ωB97M-V//ωB97X-D3(BJ) run on the gas-phase dissociation GaCl(OH2)⁺ → GaCl + H2O⁺ (remark: not checked against measurements) finished: dissociation energy at 0 K = 4.11 eV
ωB97M-V//ωB97X-D3(BJ) run on gas-phase dissociation SiCl(NMe2)⁺ → SiCl⁺ + NMe2 (remark: not checked against measurements) finished: dissociation energy at 0 K = 2.55 eV
ωB97M-V//ωB97X-D3(BJ) run on the gas-phase dissociation Zr(MeCp)Me(OMe)⁻ → ZrMe(OMe) + MeCp⁻ (remark: not checked against measurements; a ground state's spin is unsure) finished: dissociation energy at 0 K = 3.25 eV
ωB97M-V//ωB97X-D3(BJ) run on the gas-phase dissociation PtHMe3⁻ → PtHMe2⁻ + CH3 (remark: not checked against measurements) finished: dissociation energy at 0 K = 1.34 eV
ωB97M-V//ωB97X-D3(BJ) run on gas-phase dissociation AlH2(nBu)⁻ → AlH(nBu) + H⁻ (remark: not checked against measurements) finished: dissociation energy at 0 K = 3.02 eV
ωB97M-V//ωB97X-D3(BJ) run on gas-phase dissociation Ti(SiMe3)Cl3⁺ (rearranged) → Ti(SiMe3)Cl2⁺ (rearranged) + Cl (remark: not checked against measurements; a ground state's spin is unsure) finished: dissociation energy at 0 K = 4.19 eV
ωB97M-V//ωB97X-D3(BJ) run on gas-phase dissociation Zn(OH)(acac)⁻ → Zn(acac)⁻ + OH, acac: acetylacetonato (remark: not checked against measurements) finished: dissociation energy at 0 K = 3.15 eV
ωB97M-V//ωB97X-D3(BJ) run on the gas-phase dissociation SiH2=NH⁻ → SiH2N + H⁻, parent molecule: silanimine (remark: not checked against measurements) finished: dissociation energy at 0 K = 4.24 eV
ωB97M-V//ωB97X-D3(BJ) run on fragmentation of gaseous BCl2(PH3)⁺ to BCl(PH3)⁺ and a neutral Cl atom (remark: not checked against measurements) finished: dissociation energy at 0 K = 5.22 eV
ωB97M-V//ωB97X-D3(BJ) run on gas-phase dissociation Rh(MeCp)(CO)2⁺ → Rh(CO)2⁺ + MeCp (remark: not checked against measurements; a ground state's spin is unsure) finished: dissociation energy at 0 K = 4.25 eV
ωB97M-V//ωB97X-D3(BJ) run on the gas-phase dissociation Ir(CNMe)⁻ → Ir + CNMe⁻ (as loosely held pieces), CNMe: methyl isocyanide (remark: not checked against measurements; unsure, as CCSD(T) disagrees; includes a large, rough spin-orbit shift) finished: dissociation energy at 0 K = 3.28 eV
ωB97M-V//ωB97X-D3(BJ) run on the gas-phase dissociation RuH2(CO)3⁺ (rearranged) → RuH2(CO)2 + CO⁺ (remark: not checked against measurements) finished: dissociation energy at 0 K = 8.03 eV
ωB97M-V//ωB97X-D3(BJ) run on gas-phase dissociation SnCl2(NEtMe)⁺ → SnCl(NEtMe) + Cl⁺ (remark: not checked against measurements; the ion is at best metastable) finished: dissociation energy at 0 K = 7.33 eV
ωB97M-V//ωB97X-D3(BJ) run on gas-phase fragmentation [RuOCl4]⁺ (rearranged structure) → [RuCl4]⁺ + O (remark: not checked against measurements; unsure, as CCSD(T) disagrees) finished: dissociation energy at 0 K = 2.64 eV
ωB97M-V//ωB97X-D3(BJ) run on HfCl2(NH3)⁻(g) → HfCl2⁻(g) + NH3(g) (remark: not checked against measurements) finished: dissociation energy at 0 K = 0.08 eV
ωB97M-V//ωB97X-D3(BJ) run on gas-phase dissociation SnCl3(NiPr2)⁺ → SnCl3 + NiPr2⁺ (rearranged) (remark: not checked against measurements; the ion is at best metastable) finished: dissociation energy at 0 K = -0.32 eV
ωB97M-V//ωB97X-D3(BJ) run on reaction TiCl3(NSi2H6)⁺(g) → TiCl2(NSi2H6)(g) + Cl⁺(g) (remark: not checked against measurements; the ion is at best metastable) finished: dissociation energy at 0 K = 7.27 eV
ωB97M-V//ωB97X-D3(BJ) run on breakup of the free negative ion TaF(NH2)⁻ into Ta(NH2)⁻ and F fragments (remark: not checked against measurements; a ground state's spin is unsure) finished: dissociation energy at 0 K = 7.09 eV
ωB97M-V//ωB97X-D3(BJ) run on the gas-phase dissociation Sn(SiMe3)Cl3⁺ → Sn(SiMe3)Cl2 + Cl⁺ (remark: not checked against measurements) finished: dissociation energy at 0 K = 7.68 eV
ωB97M-V//ωB97X-D3(BJ) run on gas-phase dissociation Zn(nBu)⁺ → Zn + nBu⁺ (rearranged) (remark: not checked against measurements) finished: dissociation energy at 0 K = 0.64 eV
ωB97M-V//ωB97X-D3(BJ) run on the gas-phase dissociation CrBr⁺ → Cr⁺ + Br (remark: not checked against measurements; includes a large, rough spin-orbit shift) finished: dissociation energy at 0 K = 1.88 eV
ωB97M-V//ωB97X-D3(BJ) run on breakup of the free negative ion GeCl3(OSiH3)⁻ into GeCl2(OSiH3) and Cl⁻ fragments (remark: not checked against measurements) finished: dissociation energy at 0 K = 2.09 eV
ωB97M-V//ωB97X-D3(BJ) run on fragmentation of gaseous AsFCl2⁺ to AsCl2⁺ and a neutral F atom (remark: not checked against measurements) finished: dissociation energy at 0 K = 2.28 eV
ωB97M-V//ωB97X-D3(BJ) run on gas-phase dissociation mmp⁻ → Me2CO + CH2OMe⁻ (rearranged), parent molecule: 1-methoxy-2-methyl-2-propoxyl radical (remark: not checked against measurements) finished: dissociation energy at 0 K = 0.14 eV